| Compound | Symmetry | Functional | Effective mass of electrons [m_0] |
|---|---|---|---|
| trigonal RbNaPoCl$_6$ | P312 | r²SCAN+rVV10 | 1.80 |